First-principles data

Within r²SCAN, a neutral missing Ca atom in Au₃Ca₂SnZn₄ (space group P-4m2) (cell size N_atoms = 30) is found to have a mean outward displacement of first-shell atoms from the defect site of -0.008 Å and a largest displacement magnitude among host-lattice atoms of 0.089 Å.
Within HSE06, O₁₀SSeSn₂ (space group C2) is found to have a ΔEf of -1.24 eV/atom.